First-principles data

Within transition-state theory on rev-vdW-DF2//r2SCAN+rVV10, the reaction N-H* + Hf(MeCp)2Me2 → N-Hf(MeCp)2Me* + CH4 (with that N pulled off the surface in the product's settled form, so that the unit has no bond to the surface; Hf(MeCp)2Me2 = dimethylbis(methylcyclopentadienyl)hafnium) on AlN(0001) fully covered by NH$_2$ and NH$_3$ in a 3:1 ratio, one per top Al site (1.00 nm² cell, gas at 10 Pa) (remark: this method missed its lab check on sticking probabilities; a product has no bond to the surface, and might desorb; the polar slab has an unscreened field; the saddle covers only part of the step) is found to have a log10(k$_{rev}$/s⁻¹) at 250 °C of -3.1.

the gas-phase dissociative electron attachment e⁻ + GaMe2 → GaMe + CH3⁻ was studied in CCSD(T)//ωB97X-D3(BJ) (remark: not checked against measurements), where its thermodynamic energy threshold E$_{thr}$ at 0 K equals 1.30 eV.